## NV⁻ in strained 3C-SiC (3 back-site Sn atoms, ε = (−0.3, −0.3, −2)%)
r2SCAN hyperfine tensor results
carbon-13 dipolar hyperfine constant b at the C1 site: 22.7 MHz